First-principles data

| Compound | Symmetry | Case | Method | Density of states N(E) averaged over approximately EF ± 0.4 eV [states/eV per atom] |
|---|---|---|---|---|
| ordered Si3.5Ge0.5C3 | Imm2 | uniaxial strain ∥ [001]: +1.6% | DFT-LDA | 0.075 |